Simulation summary

RPBE ΔSCF on r2SCAN+rVV10 geometries gives an F atom (bonded to C; one of 3 alike) of intact adsorbed hexafluorobutadiene on Mo(110), with half a layer of O in threefold hollows (2×1) (coverage 0.89 per nm²) (remark: its lab check passed, but had no case like this; a bond of the surface opens) an EB(F 1s) (EF = 0, calibrated to one experimental line) of 685.93 eV.
HSE06 ΔSCF on r2SCAN+rVV10 geometries gives an F atom (in C2F3O2; bonded to C; one of 3 alike) of the adsorbed product of the step OH* + CF3COOH → O2CCF3* + H2O on amorphous SiO2 with 4.1 OH per nm² (coverage 0.69 per nm²) (remark: its lab check passed, but had no case like this; one small patch, and a learned potential made the glass; the surface is metastable, as it has a lower form; the product may have lower forms) a F 1s BE (vs. E_vac of the adsorbate-free surface, one-point calibration to experiment) of 694.07 eV.
PBEsol ΔSCF on r2SCAN+rVV10 geometries predicts that an F atom (bonded to Hf of the surface) of intact adsorbed ClF3 on hydroxylated (-111) surface of monoclinic HfO2 with 2.3 terminal and 2.3 bridging OH groups per nm² (adsorbed at an areal density of 0.76/nm²) (remark: its lab check passed, but had no case like this; partly dissociated, with a bond stretched by over 18%; at best metastable, as a reacted form is lower; less sure, as electrons probably drifted into a level that the hole pulls down) has a F 1s BE (vs. E_vac of the adsorbate-free surface, one-point calibration to experiment) of 689.50 eV.
PBEsol ΔSCF on r2SCAN+rVV10 geometries gives an F atom (bonded to Si of the surface; one of 2 alike) of reacted WF6 (split into F4W (on N and Si) and 2 × F (on Si)) on bare β-Si3N4(0001) (coverage 0.67 per nm²) (remark: its lab check passed, but had no case like this; the surface is metastable, as it has a lower form; other products may be lower) a F 1s BE (vs. E_vac of the adsorbate-free surface, one-point calibration to experiment) of 691.70 eV.
RPBE ΔSCF on r2SCAN+rVV10 geometries gives an F atom (bonded to C; one of 2 alike) of intact adsorbed CF2 on clean (111) surface of iridium (adsorbed at an areal density of 0.98/nm²) (remark: its lab check passed, but had no case like this) an EB(F 1s) (EF = 0, calibrated to one experimental line) of 685.35 eV.
HSE06 ΔSCF on r2SCAN+rVV10 geometries gives an F atom (bonded to Ti, and to Al of the surface) of intact adsorbed TiF4 on amorphous Al2O3 bearing 7.2 OH groups per square nanometer (adsorbed at an areal density of 0.90/nm²) (remark: its lab check passed, but had no case like this; one small patch, and a learned potential made the glass; the surface is metastable, as it has a lower form; partly dissociated, with a bond stretched by over 18%; a bond of the surface opens) a F 1s BE (vs. E_vac of the adsorbate-free surface, one-point calibration to experiment) of 690.02 eV.
PBEsol ΔSCF on r2SCAN+rVV10 geometries gives an F atom (bonded to I, and to Cu of the surface; F-I 2.13 Å, F-surface Cu 2.12 Å; one of 2 alike) of intact adsorbed IF5 on clean (111) surface of copper (adsorbed at an areal density of 1.14/nm²) (remark: its lab check passed, but had no case like this; partly dissociated, with a bond stretched by over 18%) an EB(F 1s) (EF = 0, calibrated to one experimental line) of 683.30 eV.
r2SCAN ΔSCF on r2SCAN+rVV10 geometries predicts that an F atom (in C4F5; bonded to C; F-C 1.31 Å) of reacted hexafluorobutadiene (split into F (on Ru) and C4F5 (on O and Ru)) on Ru(0001) surface with a 1/4 ML p(2×2) oxygen adlayer in hcp hollow sites (adsorbed at an areal density of 0.99/nm²) (remark: its lab check passed, but had no case like this; other products may be lower) has an EB(F 1s) (EF = 0, calibrated to one experimental line) of 686.70 eV.
r2SCAN ΔSCF on r2SCAN+rVV10 geometries gives an F atom (bonded to N; one of 3 alike) of intact adsorbed NF3 on bare Rh(111) (coverage 1.01 per nm²) (remark: its lab check passed, but had no case like this; at best metastable, as a reacted form is lower) an EB(F 1s) (EF = 0, calibrated to one experimental line) of 685.54 eV.
r2SCAN ΔSCF on r2SCAN+rVV10 geometries predicts that an F atom (in F4W; bonded to W; one of 2 alike) of reacted WF6 (split into F4W (on Al and Ru) and 2 × F (on Al and Ru)) on clean (110) surface of RuAl (adsorbed at an areal density of 1.00/nm²) (remark: its lab check passed, but had no case like this; other products may be lower) has an EB(F 1s) (EF = 0, calibrated to one experimental line) of 684.67 eV.
r2SCAN ΔSCF on r2SCAN+rVV10 geometries gives a surface F atom (bonded to Si; level with the surface's top heavy atom; one of 9 alike) of Si(111) surface with each outermost Si atom capped by one F atom (remark: an idealized termination) a F 1s binding energy (referenced to the vacuum level, calibrated to one measured line) of 691.84 eV.
PBEsol ΔSCF on r2SCAN+rVV10 geometries gives an F atom (bonded to Ga of the surface; F-surface Ga 1.74 Å) of reacted XeF2 (split into Xe (on Zn) and 2 × F (on Ga)) on bare non-crystalline InGaZnO4 (adsorbed at an areal density of 0.86/nm²) (remark: its lab check passed, but had no case like this; one small patch, and a learned potential made the glass; other products may be lower) a F 1s BE (vs. E_vac of the adsorbate-free surface, one-point calibration to experiment) of 690.18 eV.